Q: What does PBE give for cubic perovskite NbO₃Sr (space group Pm3̄m) (-1.5% [110] uniaxial strain)?
A: The density is 5.687 g/cm³, the mean distance to the nearest neighbour is 2.188 Å, the shortest distance from Sr to its first shell of neighbours is 2.830 Å, the longest distance from Sr to its first shell of neighbours is 2.895 Å and the mean transverse strain is 0.505 %.

Task: estimate the PBE result for orthorhombic Ba₄MgO₁₅Zr₅ (space group Cmmm).
Answer: density 5.687 g/cm³, mean distance to the nearest neighbour 2.236 Å, lattice constant a 5.984 Å, lattice constant b 29.43 Å, lattice constant c 4.210 Å and mean distance from the Mg site to its 12 nearest neighbours 2.900 Å

Task: estimate the r2SCAN result for In2SiGeO7 (space group Cm).
Answer: density 5.341 g/cm³, mean distance to the nearest neighbour 1.757 Å, lattice constant a 6.656 Å, lattice constant b 8.747 Å, lattice constant c 4.838 Å and β of the conventional cell 102.4 °

Q: What does PBE give for orthorhombic Al₉NiTaTi (space group Fmm2)?
A: The density is 4.708 g/cm³, the mean distance to the nearest neighbour is 2.692 Å, the lattice constant a is 5.462 Å, the lattice constant b is 8.311 Å, the lattice constant c is 16.48 Å and the mean distance from the Ni site to its 12 nearest neighbours is 2.802 Å.

Task: estimate the PBEsol result for tetragonal Sb (space group P4/mmm).
Answer: density 7.036 g/cm³, mean distance to the nearest neighbour 3.047 Å, lattice constant a 3.071 Å, lattice constant c 3.047 Å and mean distance from the Sb site to its 6 nearest neighbours 3.063 Å
Experiment gives Sb (metallic, hexagonal, R-3m) a density of 6.684 g/cm³.

Task: estimate the PBEsol result for tetragonal BaHfO₆SnSr (space group P4₂/mmc).
Answer: density 7.382 g/cm³, mean distance to the nearest neighbour 2.224 Å, lattice constant a 5.803 Å and lattice constant c 8.257 Å

Task: estimate the PBEsol result for tetragonal HgMg₂S₄Zn (space group P4mm).
Answer: density 5.112 g/cm³, mean distance to the nearest neighbour 2.544 Å, lattice constant a 3.674 Å, lattice constant c 10.65 Å and mean distance from the S site to its first shell of neighbours 2.592 Å

Task: estimate the PBE result for rhombohedral GeZn₅ (space group R32).
Answer: density 6.455 g/cm³, mean distance to the nearest neighbour 2.628 Å, lattice constant a 4.505 Å, lattice constant c 17.55 Å and mean distance from the Ge site to its 6 nearest neighbours 2.674 Å

Q: What does PBEsol give for monoclinic Ge₃Si₂Sn (space group Cm) (Cm site ordering)?
A: The density is 4.629 g/cm³, the mean distance to the nearest neighbour is 2.428 Å, the lattice constant a is 7.010 Å, the lattice constant b is 12.14 Å, the lattice constant c is 7.020 Å and the β of the conventional cell is 109.4 °.

Q: What does PBE give for hexagonal CrP (space group P6₃/mmc)?
A: The density is 5.578 g/cm³, the mean distance to the nearest neighbour is 2.328 Å, the lattice constant a is 3.084 Å, the lattice constant c is 5.997 Å and the mean distance from the P site to its 6 nearest neighbours is 2.328 Å.
In experiments on CrP (Pnma), the density is 5.484 g/cm³ (X-ray).

Task: estimate the PBEsol result for rhombohedral AlGaO₃ (space group R3̄).
Answer: density 5.248 g/cm³, mean distance to the nearest neighbour 1.898 Å, lattice constant a 4.892 Å and lattice constant c 26.51 Å

Task: estimate the rVV10 result for MgGe2WO5 (space group P3m1).
Answer: density 5.524 g/cm³, mean distance to the nearest neighbour 2.015 Å, lattice constant a 3.126 Å, lattice constant c 15.40 Å and mean distance from the W site to its 6 nearest neighbours 2.105 Å

Q: What does PBE give for orthorhombic B₂CoNi₂Pt (space group Fmm2)?
A: The density is 11.16 g/cm³, the mean distance to the nearest neighbour is 2.169 Å, the lattice constant a is 4.419 Å, the lattice constant b is 7.238 Å, the lattice constant c is 7.312 Å and the mean distance from the Pt site to its 15 nearest neighbours is 2.564 Å.

Q: What does PBE give for Zn4Sb2S (space group P4/mmm)?
A: The density is 5.421 g/cm³, the mean distance to the nearest neighbour is 2.713 Å, the lattice constant a is 5.514 Å, the lattice constant c is 5.411 Å and the mean distance from the Sb site to its 6 nearest neighbours is 2.740 Å.

Task: estimate the PBEsol result for NbRhCoAg (space group Pmmm).
Answer: density 10.64 g/cm³, mean distance to the nearest neighbour 2.668 Å, lattice constant a 3.550 Å, lattice constant b 3.983 Å, lattice constant c 4.001 Å and mean distance from the Rh site to its 12 nearest neighbours 2.722 Å

Task: estimate the r2SCAN result for cubic CSi₇ (space group P4̄3m).
Answer: density 2.508 g/cm³, mean distance to the nearest neighbour 2.130 Å, lattice constant a 5.169 Å and mean distance from the C site to its 4 nearest neighbours 2.015 Å